DFT results

We ran r2SCAN+U on Cs1 O8 P2 U1 [C2/m, monoclinic] and found that its electron effective mass m* is 4.90 mₑ.